We ran BLYP on the (001) face of tetragonal rutile VO$_{2}$ (7.1-Å-thick slab) (remark: doubtful: it includes the strain energy of another functional's geometry) and found that its E$_{surf}$ is 1.07 J/m². We ran r2SCAN meta-GGA on the (001) face of ordered Zr$_{0.2}$Ti$_{0.8}$N (space group Immm, orthorhombic) (7.6-Å-thick slab) (remark: doubtful: it includes the strain energy of another functional's geometry) and found that its E$_{surf}$ is 2.94 J/m². When Au1 In4 Pd1 Sb4 (space group C222, orthorhombic) is calculated with DFT (PBEsol), the cell parameter a is 6.366 Å, the length of lattice vector b is 11.83 Å, the c-axis lattice parameter is 6.464 Å, the volumetric mass density is 8.524 g/cm3, the mean nearest-neighbour (NN) spacing is 2.791 Å and the smallest interatomic separation is 2.755 Å. We ran MACE-MPA-0 (machine-learned potential) on In2Ga2PSb3 (space group Cm) and found that its volume per atom is 30.4 Å³ per atom. When Al1 In2 O6 Sc1 (space group R3, rhombohedral) is calculated with DFT (PBEsol), the computed bandgap is 2.55 eV. When the (10$\bar{1}$1) face of Co6 Ge6 Nb1 (space group P6/mmm, hexagonal) (3.7-Å-thick slab) is calculated with r2SCAN meta-GGA (remark: doubtful: it includes the strain energy of another functional's geometry), the E$_{surf}$ is 1.57 J/m². We ran DFT (PBEsol) on C1 N2 Ti3 (space group P$\bar{3}$m1, trigonal) and found that its near-Fermi-level density of states (DOS, window half-width ≈ 0.4 eV) is 0.355 states/eV per atom. We ran DFT (PBE) on bromine incorporated on the iodine sublattice (BrI) in PbFCl-type BaFI (sublattice concentration 1/8) and found that its substitution energy E$_{sub}$ is -0.55 eV. We ran DFT (PBEsol) on Bi1 Pb1 (space group Fm$\bar{3}$m, cubic) (remark: doubtful) and found that its near-Fermi-level density of states (DOS, window half-width ≈ 0.2 eV) is 0.708 states/eV per atom. We ran DFT (PBE) on a free-standing 2D crystal of Ga3 S1 Te2 and found that its valence band maximum below the vacuum level is 5.50 eV. When antifluorite Na2S (space group Fm-3m) is calculated with DFT (PBE), the cell parameter a is 6.559 Å, the volumetric mass density is 1.837 g/cm3, the mean nearest-neighbour (NN) spacing is 2.840 Å and the smallest interatomic separation is 2.840 Å. Measurements on it find a = 6.53 Å (fluorite, X-ray diffraction) and a density of 1.856 g/cm³ (C1). When the (001) face of Bi1 O4 P1 (space group Cmcm, orthorhombic) (3.6-Å-thick slab) is calculated with DFT (PBEsol), the valence band maximum below the vacuum level is 7.09 eV. We ran PBE+D3(BJ) on Mo1 Re1 S2 Se2 (space group P1, triclinic) and found that its cell parameter a is 3.171 Å, its length of lattice vector b is 5.543 Å and its c-axis lattice parameter is 12.83 Å. We ran DFT (PBE) on the (11$\bar{2}$0) face of ordered Sn$_{0.25}$Si$_{0.25}$Ge$_{0.5}$ (space group R3m, rhombohedral) (H-capped slab of thickness 4.1 Å) and found that its electron affinity χ is 3.08 eV. When the (110) surface of SnGe (space group F-43m) (11.0 Å film, hydrogen-capped) is calculated with DFT (PBE), the computed minimum direct band gap is 0.296 eV. When the (110) surface of L10 AuCu (space group P4/mmm) (12.1 Å film) is calculated with DFT (PBEsol), the mean nearest-neighbour (NN) spacing is 2.644 Å, the film thickness (nucleus to nucleus) is 10.03 Å and the smallest interatomic separation is 2.620 Å.